{"formula": "Hf₂ZrTiS₈", "sg": "Pm", "xc": "rev-vdW-DF2", "enthalpy of formation [eV atom⁻¹]": -1.65}
{"formula": "ScInN₂", "sg": "P3m1", "xc": "MACE-MPA-0 (machine-learned potential)", "enthalpy of formation [eV atom⁻¹]": -0.84}
{"formula": "VMn3Te8", "sg": "R-3m", "case": "sheet, 1 layer", "xc": "rVV10", "enthalpy of formation [eV atom⁻¹]": -0.06}
{"formula": "Nb2MoGe6", "sg": "C222", "xc": "DFT (PBEsol)", "enthalpy of formation [eV atom⁻¹]": -0.36}
{"formula": "YScAg4", "sg": "P4/mmm", "xc": "optB86b-vdW", "remark": "doubtful: it includes the strain energy of another functional's geometry", "enthalpy of formation [eV atom⁻¹]": -0.33}
{"formula": "ScNi₅Al₄", "sg": "P4/mmm", "xc": "DFT (LDA)", "remark": "doubtful: it includes the strain energy of another functional's geometry", "enthalpy of formation [eV atom⁻¹]": -0.64}
{"formula": "Li3YAs2", "sg": "P-3m1", "xc": "vdW-DF3-opt2", "remark": "doubtful: it includes the strain energy of another functional's geometry", "enthalpy of formation [eV atom⁻¹]": -1.07}
{"formula": "Sc₆Au₅Ag", "sg": "Cmmm", "xc": "hybrid DFT (HSE06)", "remark": "doubtful: it includes the strain energy of another functional's geometry", "enthalpy of formation [eV atom⁻¹]": -0.77}
{"formula": "Pt4S2Se3Te3", "sg": "Pm", "xc": "vdW-DF3-opt2", "remark": "doubtful: it includes the strain energy of another functional's geometry", "enthalpy of formation [eV atom⁻¹]": -0.35}
{"formula": "Hf₃TaS₂Te₃Se₃", "sg": "Pm", "xc": "r2SCAN+D3(BJ)", "enthalpy of formation [eV atom⁻¹]": -1.23}
{"formula": "MgCd₅S₂Se₄", "sg": "Cm", "xc": "DFT (r2SCAN)", "enthalpy of formation [eV atom⁻¹]": -0.90}
{"formula": "LaScRhSi₂", "sg": "I-4m2", "xc": "DFT (PBEsol)", "enthalpy of formation [eV atom⁻¹]": -0.94}
{"formula": "BeCd2SeTe2", "sg": "Imm2", "xc": "DFT (PBEsol)", "enthalpy of formation [eV atom⁻¹]": -0.39}
{"formula": "Pt₃ZnPbSb", "sg": "Amm2", "xc": "hybrid DFT (HSE06)", "enthalpy of formation [eV atom⁻¹]": -0.48}
{"formula": "CoCu₃Au₄In₄", "sg": "P2/m", "xc": "PET-OMat-S (machine-learned potential)", "enthalpy of formation [eV atom⁻¹]": -0.05}
{"formula": "ZnHgSe2", "sg": "Cm", "xc": "DFT (r2SCAN)", "enthalpy of formation [eV atom⁻¹]": -0.52}
{"formula": "Nb₂WGe₂", "sg": "P4/mbm", "xc": "DFT (r2SCAN)", "enthalpy of formation [eV atom⁻¹]": -0.24}
{"formula": "In₃Te", "sg": "P4/mmm", "xc": "OFR2", "remark": "doubtful: it includes the strain energy of another functional's geometry", "enthalpy of formation [eV atom⁻¹]": -0.09}
{"formula": "CdGa₂HfO₆", "sg": "P-3m1", "xc": "r2SCAN+D3(BJ)-ATM", "enthalpy of formation [eV atom⁻¹]": -2.33}
{"formula": "YAgSi", "sg": "Pnma", "xc": "DFT (r2SCAN)", "enthalpy of formation [eV atom⁻¹]": -0.64}
{"formula": "Hf₂SSe₃", "sg": "Pmn2₁", "xc": "r2SCAN+D3(BJ)", "enthalpy of formation [eV atom⁻¹]": -1.63}
{"formula": "TaCoTe₂", "sg": "P2₁/c", "xc": "PET-OMat-S (machine-learned potential)", "remark": "doubtful: it includes the strain energy of another functional's geometry", "enthalpy of formation [eV atom⁻¹]": -0.32}
{"formula": "MgV₄AlC₂", "sg": "P-6m2", "xc": "PET-OMat-S (machine-learned potential)", "enthalpy of formation [eV atom⁻¹]": -0.41}
{"formula": "Sb₂Te₅", "sg": "C2/m", "case": "two-dimensional crystal, 1-layer slab", "xc": "r2SCAN+D3(BJ)", "enthalpy of formation [eV atom⁻¹]": 0.10}
{"formula": "PtZnAg₇", "sg": "Imm2", "xc": "PET-OMat-S (machine-learned potential)", "enthalpy of formation [eV atom⁻¹]": -0.04}
{"formula": "Ti₄MnAu₃", "sg": "P4/mmm", "xc": "PET-OMat-S (machine-learned potential)", "enthalpy of formation [eV atom⁻¹]": -0.40}
{"formula": "Pd₂Ni₃GeSi₃", "sg": "Amm2", "xc": "hybrid DFT (HSE06)", "remark": "doubtful: it includes the strain energy of another functional's geometry", "enthalpy of formation [eV atom⁻¹]": -0.44}
{"formula": "KAuCl2", "sg": "C2/m", "xc": "GAM", "enthalpy of formation [eV atom⁻¹]": -1.16}
{"formula": "Hf₂ZrN₄", "sg": "Cmcm", "xc": "WC", "remark": "doubtful: it includes the strain energy of another functional's geometry", "enthalpy of formation [eV atom⁻¹]": -1.73}
{"formula": "Ti₂W", "sg": "I4/mmm", "xc": "r2SCAN+SOC", "enthalpy of formation [eV atom⁻¹]": 0.07}
{"formula": "LaPd₄Al₂", "sg": "I4/mmm", "xc": "DFT (LDA)", "remark": "doubtful: it includes the strain energy of another functional's geometry", "enthalpy of formation [eV atom⁻¹]": -0.83}
{"formula": "LaTiSb2", "sg": "P4/nmm", "xc": "hybrid DFT (HSE06)", "remark": "doubtful: it includes the strain energy of another functional's geometry", "enthalpy of formation [eV atom⁻¹]": -0.93}